Simulation summary

At the PBEsol + dilute-defect thermodynamics level, intermetallic AuAl (#11) (Au excess of 0.2 at.%, monoclinic cell setting with β = 92°) (remark: the same calculation in r2SCAN missed its lab check on diffusion in compounds; a lower path may exist) shows an effective activation energy at 300 °C of diffusion by the Au vacancy, formation plus migration (across (001)) of 2.72 eV, an effective activation energy at 300 °C of diffusion by the Al antisite-vacancy pair, formation plus migration (across (001)) of 4.55 eV, an effective activation energy at 300 °C of diffusion by the Au antisite-vacancy pair, formation plus migration (across (001)) of 1.41 eV, an effective activation energy at 300 °C of diffusion by the divacancy, formation plus migration (across (001)) of 2.44 eV and an effective activation energy at 300 °C of diffusion by the Al interstitial, formation plus migration (across (001)) of 3.29 eV.